{"compound": "the gas-phase dissociation CoHF2 → CoF2 + H", "method": "B2GP-PLYP-D3(BJ)//ωB97X-D3(BJ)", "remark": "not checked against measurements; spin-contaminated", "bond dissociation energy at 0 K [eV]": 0.89}
{"compound": "the gas-phase dissociation BOCl → BO + Cl", "method": "r2SCAN-D4//ωB97X-D3(BJ)", "remark": "not checked against measurements", "bond dissociation energy at 0 K [eV]": 5.07}
{"compound": "gas-phase dissociation SiMeI2 → SiI2 + CH3", "method": "r2SCAN-D4//ωB97X-D3(BJ)", "remark": "not checked against measurements", "bond dissociation energy at 0 K [eV]": 2.16}
{"compound": "cleavage of the Mo(OH)–O bond in gas-phase MoO(OH)", "method": "CCSD(T)//ωB97X-D3(BJ)", "remark": "not checked against measurements; some of this molecule's thresholds have a large triples correction", "bond dissociation energy at 0 K [eV]": 6.78}
{"compound": "gas-phase dissociation SiMe2(NHMe) → SiMe(NHMe) + CH3", "method": "ωB97M-V//ωB97X-D3(BJ)", "remark": "not checked against measurements", "bond dissociation energy at 0 K [eV]": 1.91}
{"compound": "cleavage of the RuF(OH)–F bond in gas-phase RuF2(OH)", "method": "B2GP-PLYP-D3(BJ)//ωB97X-D3(BJ)", "remark": "not checked against measurements", "bond dissociation energy at 0 K [eV]": 3.47}
{"compound": "gas-phase dissociation Si(SiMe3)Cl2 → Si(SiMe3)Cl + Cl", "method": "CCSD(T)//ωB97X-D3(BJ)", "remark": "not checked against measurements", "bond dissociation energy at 0 K [eV]": 3.66}
{"compound": "cleavage of the Al(OH)–Cl bond in gas-phase AlCl(OH)", "method": "r2SCAN-D4//ωB97X-D3(BJ)", "remark": "not checked against measurements", "bond dissociation energy at 0 K [eV]": 3.32}
{"compound": "gas-phase dissociation BuPO3H2 → nBu + PO(OH)2", "system": "parent molecule: butylphosphonic acid", "method": "PBE0-D3(BJ)//ωB97X-D3(BJ)", "remark": "not checked against measurements", "bond dissociation energy at 0 K [eV]": 3.77}
{"compound": "gas-phase dissociation BCl(OtBu) → BCl + OtBu", "method": "r2SCAN-D4//ωB97X-D3(BJ)", "remark": "not checked against measurements", "bond dissociation energy at 0 K [eV]": 4.44}
{"compound": "gas-phase dissociation ZnMe(NCO) → Zn(NCO) + CH3", "method": "CCSD(T)//ωB97X-D3(BJ)", "remark": "not checked against measurements", "bond dissociation energy at 0 K [eV]": 3.41}
{"compound": "gas-phase dissociation BH2(NHMe) → BH(NHMe) + H", "method": "r2SCAN-D4//ωB97X-D3(BJ)", "remark": "not checked against measurements", "bond dissociation energy at 0 K [eV]": 4.29}
{"compound": "cleavage of the SiH3–NCO bond in gas-phase SiH3(NCO)", "method": "B2GP-PLYP-D3(BJ)//ωB97X-D3(BJ)", "remark": "not checked against measurements", "bond dissociation energy at 0 K [eV]": 5.06}
{"compound": "the gas-phase dissociation SiEt2Cl2 → SiEtCl2 + C2H5", "method": "ωB97M-V//ωB97X-D3(BJ)", "remark": "not checked against measurements", "bond dissociation energy at 0 K [eV]": 3.88}
{"compound": "cleavage of the CoCl2–Cl bond in gas-phase CoCl3", "method": "PBE0-D3(BJ)//ωB97X-D3(BJ)", "remark": "not checked against measurements", "bond dissociation energy at 0 K [eV]": 1.94}
{"compound": "the gas-phase dissociation CoCl2 → CoCl + Cl", "method": "PBE0-D3(BJ)//ωB97X-D3(BJ)", "remark": "not checked against measurements", "bond dissociation energy at 0 K [eV]": 4.25}